First-principles data

the dissociation of adsorbed NH$_{2}$NH into adsorbed NHNH and H on Mo(111) was studied in harmonic transition-state theory on RPBE//rev-vdW-DF2, where its log10 of the forward rate coefficient in s⁻¹ at 200 °C equals 5.8, its log10 of the forward rate coefficient in s⁻¹ at 300 °C equals 7.0, its log10 of the forward rate coefficient in s⁻¹ at 400 °C equals 8.0 and its log10 of the reverse rate coefficient in s⁻¹ per surface site at 300 °C, for unit coverages of the reacting species equals 4.1. Intact adsorbed hexafluorobutadiene on 0.25 ML O(fcc)/Ir(111)-(2×2) (coverage 0.98 per nm²) was studied in r²SCAN on r²SCAN+rVV10 geometries (remark: at best metastable, as a reacted form is lower; a bond of the surface opens), where its work function with the adsorbate present equals 6.28 eV. Within HSE06 ΔSCF on r²SCAN+rVV10 geometries, a surface Zn atom (bonded to 3 O, and to O of the adsorbate; 1.6 Å below the adsorbate-free surface's top heavy atom) beside intact adsorbed MeOH on bare amorphous InGaZnO4 (coverage 0.86 per nm²) (remark: its lab check passed, but had no case like this; one small patch, and a learned potential made the glass) is found to have a Zn 2p3/2 chemical shift referenced to the substrate's own Zn 2p3/2 line of 0.34 eV. H$_{2}$S on bare alpha-Al$_{2}$O$_{3}$(1$\bar{1}$02) (coverage 0.82 per nm², reacted: split into SH (on Al) and H (on O), 1 S-H bond opened) was studied in rev-vdW-DF2//r²SCAN+rVV10 (remark: not checked against measurements; other products may be lower), where its reaction energy for chemisorption from the gas, with reaction at the surface (negative = exothermic) equals -1.28 eV. A surface Hf atom (bonded to 6 O, and to C of the adsorbate; 1.9 Å below the adsorbate-free surface's top heavy atom) beside intact adsorbed CO on hydroxylated monoclinic HfO2(-111), with 2.3 terminal OH and 2.3 bridging OH per nm² (coverage 0.76 per nm²) was studied in r²SCAN+rVV10, where its shortest Hf-O bond distance equals 2.00 Å, its maximum bond distance r$_{max}$(Hf–O) equals 2.28 Å and its distance from surface Hf to the bonded C atom of the adsorbate equals 2.54 Å. Within transition-state theory on r²SCAN+rVV10, the reaction [C4H10N]H* + Ru(EtCp)2 → [C4H10N]Ru(EtCp)* + EtCpH (Ru(EtCp)2 = bis(ethylcyclopentadienyl)ruthenium) at a full inhibitor layer of butylamine (bound by BuNH2 → C4H11N*; 1.7 per nm²) on non-crystalline Si$_{3}$N$_{4}$ with 4.3 surface NH$_{2}$ and 4.3 surface NH per square nanometer (1.16 nm² cell, gas at 10 Pa) (remark: not checked against measurements; a spectator ligand has slipped on or left its metal; an unconfirmed saddle; its edge-sharing tetrahedra may be unusually reactive; one patch of a glass that a learned potential made; other bonds change too; the slab has a lower form; with estimated vibrations) is found to have a log₁₀ of the net reaction rate per surface site (s⁻¹) at 150 °C, side reactions ignored of -29.5, a log₁₀ of the net reaction rate per surface site (s⁻¹) at 250 °C, side reactions ignored of -24.2 and a log₁₀ of the net reaction rate per surface site (s⁻¹) at 350 °C, side reactions ignored of -20.5. wz-GaN with a cation-site B concentration of 8.33% ((0001) film at -1% biaxial strain, one quasi-random Ga44B4N48 cell, lowest unconstrained path found for polarization reversal in 48 formula units) was studied in PBEsol (remark: not checked against measurements), where its energy barrier to polarisation reversal, ΔE$_{b}$ equals 116.4 meV per formula unit. The reaction [C4H9S]* + Hf(NMe2)4 → NMe2* + [C4H9S]Hf(NMe2)3 (Hf(NMe2)4 = tetrakis(dimethylamido)hafnium) at a full inhibitor layer of butanethiol (bound by BuSH → C4H9S* + ½ H2; 5.4 per nm²), less one molecule per cell, on clean (111) surface of platinum (1.67 nm² cell, gas at 10 Pa) was studied in transition-state theory on r²SCAN+rVV10 (remark: not checked against measurements; a surface atom is drawn up, over an unknown barrier; from a constrained structure, not a true saddle; with estimated vibrations), where its log10 of the prefactor of the reaction from the adsorbed state in s⁻¹ at 250 °C equals 9.2 and its log10[k(250 °C)/s⁻¹] for the adsorbed precursor state reacting equals -19.0. Within ωB97M-V//ωB97X-D3(BJ), the gas-phase dissociation TaCl5(thf)⁺ → TaCl5⁺ + THF (thf: tetrahydrofuran) (remark: not checked against measurements) is found to have a dissociation energy D_0 of 1.97 eV. Cl-substituted N site in an a-HfO$_{2}$ stack with TiN(001) electrodes on both sides and 5.2 more O per square nanometre (in the electrode's outer plane at interface 1, at a site bonded to 1 Hf + 5 Ti, 8.6×10¹³ per cm²) was studied in PBEsol (remark: one site in one model; includes another atom's leaving its site; not checked against measurements), where its formation energy at the metal gate Fermi level, chemical potentials from Cl$_{2}$ and N$_{2}$ molecules equals 0.52 eV. The (5 $\bar{1}$ 1)-oriented surface of Rh (space group Fm$\bar{3}$m, #225) (unreconstructed, vicinal to (100)) was studied in RPBE on rescaled PBEsol geometries (remark: not checked against measurements), where its E$_{surf}$ equals 2.21 J m-2. the fifth transition state in the aqueous cleavage of the Si-N bond of Si(NH2)2F-NHSiH3 (a cluster model of silicon nitride) by F⁻ (4 further explicit waters, etchant at 1 mol/L, associative path; at this point: Si-N breaks) was studied in ωB97M-V/SMD//B3LYP-D4, where its Si(central)–N(leaving) Wiberg index equals 0.13, its IAO charge on the central Si atom equals 1.88 e and its IAO partial charge of the leaving nitrogen atom equals -0.99 e. An In atom (bonded to 5 O at 2.06 to 2.24 Å; 2.6 Å from the defect's centre; 4.1 Å into the amorphous InGaZnO4 from the interface) at an O vacancy (charge +2; 6.5 Å into the amorphous InGaZnO4 from the interface) in a stack of amorphous HfO2 on amorphous InGaZnO4 was studied in PBEsol ΔSCF on HSE06 geometries (remark: atoms' shifts narrowly missed their lab check; one small model of the interface), where its In 3d core-electron binding energy shift (ΔCEBE), zeroed at the interior average of the amorphous InGaZnO$_{4}$ film without the defect equals 0.56 eV, its initial-state In 3d CLS vs. the mean line of the defect-free a-InGaZnO$_{4}$ interior equals 0.57 eV and its final-state term in ΔE$_{B}$(In 3d), taking the interior mean of the defect-free amorphous InGaZnO$_{4}$ as zero equals -0.01 eV. Within PBEsol, an ordered alloy formed by replacing 1 out of every 8 Ga atoms with Si in GaAs (space group F$\bar{4}$3m, #216) (neutral Ga7SiAs8 cell of symmetry F-43m) is found to have an average cell edge a reduced to the host unit cell of 5.667 Å. wz-AlN:Ca,V with 4.17% Ca and 2.08% V as percentages of all cation sites (stress-free, one quasi-random Al45Ca2VN48 cell, single domain) was studied in LDA (remark: the same calculation in r2SCAN+rVV10 missed its lab check), where its piezo coefficient d33 equals 7.2 pm/V, its piezo coefficient d31 equals -3.0 pm/V, its piezo coefficient d15 equals -3.4 pm/V and its effective d33,f of a film clamped by its substrate, along c equals 5.13 pm/V. Within r²SCAN+rVV10, the reaction Ge-H* + SiH3Cl → Ge-SiH2Cl* + H2 on Ge(100)-(2×1), with one H on each dimer atom (1.28 nm² cell) is found to have a length of the new Si-Ge bond in the product of 2.38 Å. Within PBEsol ΔSCF on r²SCAN+rVV10 geometries, a surface Al atom (bonded to 6 Ru and 4 Al, and to Ta of the adsorbate; level with the adsorbate-free surface's top heavy atom) beside intact adsorbed TaF5 on clean RuAl(110) surface (coverage 1.00 per nm²) (remark: its lab check passed, but had no case like this; its calibration, in a metal, may not carry over) is found to have an Al 2p3/2 binding energy (referenced to the Fermi level, calibrated to one measured line) of 71.89 eV. Within HSE06-D3(BJ)//r²SCAN+rVV10, HfCl4 adsorbed on a full inhibitor layer of dichlorodimethylsilane (bound by SiMe2Cl2 + H* → SiC2H6Cl* + HCl; 2.8 per nm²), less one molecule per cell, on a-SiO$_{2}$ with an OH site density of 4.1 sites/nm² (1.45 nm² cell) (remark: not checked against measurements; one patch of a glass that a learned potential made; the slab has a lower form) is found to have a non-dissociative adsorption energy (negative if bound) of -1.03 eV. Within PBEsol on r²SCAN+rVV10 geometries, TiO$_{2}$ with a rutile-type crystal structure ((101) film clamped to the lattice of WO2, space group P1, the ideal rutile cell's axes) (remark: this method missed its lab check) is found to have an electronic dielectric constant along a of 6.09, an ε$_{∞}$ along b of 6.38 and a clamped-ion dielectric constant in the c direction of 8.24. Within HSE06-D3(BJ)//r²SCAN+rVV10, the reaction SiH2(g) → SiH2* (addition to dangling bonds; the Si atom bridges the two sites) at the two atoms of one dimer (bare Ge and bare Ge) on otherwise H-covered Si(001)-2×1 (2.36 nm² cell) (remark: not checked against measurements; a structure isn't fully relaxed; other bonds change too; the product isn't quite the equation's) is found to have an energy change on going from the separated reactants to the product of -2.62 eV. The reaction SiH3CH3(g) + H* → SiH2CH3* + H2(g) (exchange with a surface group; the two bonds swap partners) at a surface Si atom on Si(001)-2×1 with H termination (2.36 nm² cell) was studied in HSE06-D3(BJ)//r²SCAN+rVV10 (remark: its k-points omit Γ, so the gap may be too wide), where its calculated band gap of the thin slab before the reaction step (surface states included) equals 2.41 eV, its top of the slab's occupied states referenced to vacuum before the step equals -5.63 eV, its slab ε$_{LUMO}$ referenced to the vacuum level (before reaction) equals -3.22 eV, its calculated electronic gap of the thin slab model with its surface states in the TS structure equals 2.36 eV, its calculated thin-slab band gap including surface states after the reaction and removal of any gaseous product equals 2.40 eV and its slab HOMO energy vs. vacuum after reaction (any gas-phase product removed) equals -5.56 eV. Within PBEsol, tantalum at the titanium position ($\mathrm{Ta_{Ti}}$) in cubic TiC (remark: not checked against measurements) is found to have an elastic dipole P, with P$_{ij}$ = P δ$_{ij}$ (positive for expansion of the host) of 3.9 eV. adsorbed CH$_{3}$C(CH)(O)C(CH)CH$_{2}$ on Ru(10$\bar{1}$1) was studied in rev-vdW-DF2, where its nearest-neighbour C_ads–Ru_surf distance equals 2.02 Å, its nearest-neighbour O_ads–Ru_surf distance equals 2.08 Å, its longest C-C bond length in the adsorbate equals 1.53 Å and its C-O bond length of the adsorbed species equals 1.48 Å. Within rev-vdW-DF2, the reaction Ir(acac)2* + H* → Ir(acac)* + Hacac* on Si-terminated IrSi(011) (axes b < a < c) (Hacac: acetylacetone (enol), acac: acetylacetonate) (remark: this method puts whole depositions too far uphill) is found to have a ΔE$_{rxn}$ (species adsorbed separately) of -0.02 eV. Within ωB97M-V/C-PCM//B3LYP-D4, the aqueous cleavage of the Si-C bond of Si(OH)3-C≡CH (a cluster model of a low-k film, as made or after a plasma) by acid hydrolysis with H3O⁺ (3 further explicit waters, etchant at 1 mol/L, associative path) (remark: this method missed its lab check; probably too high, as the hydronium must stay beside the bond) is found to have a Gibbs free energy barrier at 25 °C (largest rise from the reactants or any preceding minimum) of 155.5 kJ/mol and a per-bond log10 TST rate (rate in s⁻¹) for 1 M etchant at T = 25 °C of -14.4. Within HISS + transition-state theory with r²SCAN prefactors, H_i defect in amorphous In-Ga-Zn oxide, cation ratio In:Ga:Zn = 3:1:1 (168-atom sample no. 1) (remark: a learned potential made the glass; the activation energy is too high, to judge by measurements; the highest saddle's energy is only estimated) is found to have a diffusion activation energy of the defect (charge state +1, 100–400 °C) of 1.32 eV and a log10 of the diffusion pre-exponential factor D$_{0}$ in cm²/s, charge state +1, 100 to 400 °C of -1.4. Zn (single atom) / free-standing pristine 1L 1H-WSe$_{2}$ was studied in RPBE on r²SCAN+rVV10 geometries (remark: the same calculation in r2SCAN+rVV10 missed its lab check), where its maximum binding energy over all sites, relative to the free atom (positive = bound) equals -0.12 eV and its penetration transition-state energy vs. free atom equals 4.79 eV. Within ωB97M-V/SMD//B3LYP-D4, the transition state in the aqueous cleavage of the Sn-O bond of Sn(OH)3-OSn(OH)3 (a cluster model of SnO2) by OH⁻ (3 further explicit waters, etchant at 1 mol/L, hydrolysis; at this point: Sn-O breaks) is found to have a Sn(central)–O(leaving) Wiberg index of 0.06, an IAO charge on the central Sn atom of 1.95 e and an IAO partial charge of the leaving oxygen atom of -0.90 e. Silicon at the antimony position ($\mathrm{Si_{Sb}}$) in zinc-blende GaSb (space group F$\bar{4}$3m, #216) (charge -1, no free-carrier scattering) was studied in r²SCAN + T-matrix and Boltzmann transport (remark: this method missed its lab check on dopants that give free carriers; the defect's scattering is probably a little low), where its κ$_{L}$ at 300 K with 1 × 10¹⁷ defects/cm³ equals 36.2 W/(m·K), its lattice thermal conductivity at 300 K for a defect concentration of 1 × 10¹⁸ cm⁻³ equals 36.1 W/(m·K), its phonon thermal conductivity at 300 K and a defect density of 1 × 10¹⁹ cm⁻³ equals 34.7 W/(m·K), its lattice heat conductivity for 1 × 10²⁰ defects per cubic centimetre at 300 K equals 26.5 W/(m·K) and its κ$_{lat}$(300 K) at a defect concentration of 1×10²¹ cm⁻³ equals 11.5 W/(m·K). Within HISS + transition-state theory with a kT/h prefactor, an O vacancy near the interface of amorphous SiO2 on amorphous InGaZnO4 (model 2) (6.4 Å into the amorphous InGaZnO4 from interface 2, total charge +1, reaction: H in the O vacancy → the vacancy + H on a nearby anion) (remark: one path at one site in one model; not checked against measurements) is found to have an order of magnitude, log10(k/s⁻¹), of the forward rate with zero-point vibrational energy correction at 125 °C of -14.3, an order of magnitude, log10(k/s⁻¹), of the forward rate with zero-point vibrational energy correction at 400 °C of -2.9, a zero-point-corrected log10 of the reverse reaction rate in s⁻¹ at 125 °C of -4.8 and a zero-point-corrected log10 of the reverse reaction rate in s⁻¹ at 400 °C of 2.6. Within ωB97M-V//ωB97X-D3(BJ), the gas-phase dissociation SnCpMe3⁺ → SnCpMe2⁺ + CH3 (remark: not checked against measurements) is found to have a dissociation energy D_0 of 1.38 eV. Within B2GP-PLYP-D3(BJ)//ωB97X-D3(BJ), the gas-phase dissociative ionization e⁻ + AlH2(NEtMe) → AlH2 + NEtMe⁺ (rearranged) + 2 e⁻ (remark: not checked against measurements) is found to have a thermodynamic threshold (T = 0 K) of 9.21 eV.